formula	symmetry	functional	remark	result
N2H9InP2O8	Fdd2, orthorhombic	hybrid DFT (HSE06)	-	calculated least direct gap 5.97 eV; calculated band gap with spin-orbit coupling 5.97 eV
C17H16N2O5	Cc	r2SCAN+rVV10	-	calculated least direct gap 1.55 eV
ZnSiF6·6H2O	R-3, rhombohedral	r2SCAN+rVV10	-	calculated least direct gap 6.00 eV
KGaHfCl6	P-31c, trigonal	hybrid DFT (HSE06)	-	calculated least direct gap 4.12 eV; calculated band gap with spin-orbit coupling 3.93 eV; calculated least direct gap with spin-orbit coupling 4.08 eV
Li4MgPoO6	C2, monoclinic	hybrid DFT (HSE06)	-	calculated least direct gap 3.66 eV; calculated band gap with spin-orbit coupling 3.50 eV; calculated least direct gap with spin-orbit coupling 3.69 eV
CaPtO3	Cmcm	GW (G₀W₀@r2SCAN)	-	calculated least direct gap 3.19 eV; quasiparticle weight at valence top 0.75; quasiparticle weight at conduction bottom 0.77; calculated band gap with spin-orbit coupling 3.08 eV; calculated least direct gap with spin-orbit coupling 3.21 eV
GaAlSb2	R3m, rhombohedral	GW (G₀W₀@r2SCAN)	-	calculated least direct gap 1.19 eV; quasiparticle weight at valence top 0.77; quasiparticle weight at conduction bottom 0.77; calculated band gap with spin-orbit coupling 0.98 eV; calculated least direct gap with spin-orbit coupling 0.98 eV
K3LiRhO4	C2/c, monoclinic	hybrid DFT (HSE06)	-	calculated least direct gap 2.78 eV
KMnGeF5	C2/c, monoclinic	hybrid DFT (HSE06)	-	calculated least direct gap 4.85 eV
Na2Ag2USe4	C2/m, monoclinic	hybrid DFT (HSE06)	-	calculated least direct gap 1.96 eV
Rb2KUO4	C2/m	r2SCAN+U	-	calculated least direct gap 2.27 eV; calculated band gap with spin-orbit coupling 1.94 eV
C12H12Cl2N2O4S	P-1, triclinic	hybrid DFT (HSE06)	-	calculated least direct gap 4.47 eV; calculated band gap with spin-orbit coupling 4.38 eV
Cs2Ce2SnSe6	C2/m, monoclinic	hybrid DFT (HSE06)	-	calculated least direct gap 1.15 eV; calculated band gap with spin-orbit coupling 0.99 eV; calculated least direct gap with spin-orbit coupling 1.00 eV
RbNb2PSe10	Pc	hybrid DFT (HSE06)	-	calculated least direct gap 1.80 eV; calculated band gap with spin-orbit coupling 1.77 eV
Sr2LaSbO6	P2_1/c, monoclinic	GW (G₀W₀@r2SCAN)	-	calculated least direct gap 6.35 eV; quasiparticle weight at valence top 0.77; quasiparticle weight at conduction bottom 0.83; calculated band gap with spin-orbit coupling 6.17 eV; calculated least direct gap with spin-orbit coupling 6.36 eV
Na3Tb3ZrS8	R-3m	hybrid DFT (HSE06)	4f levels left out	calculated least direct gap 2.73 eV